GdZn2 (P6/mmm), at 3 GPa
functional: r2SCAN
total magnetic moment per atom: 2.6 μB/atom

orthorhombic ordered MnP0.5As0.5 (Pmc21)
functional: PBE
total magnetic moment per atom: 0.8 μB/atom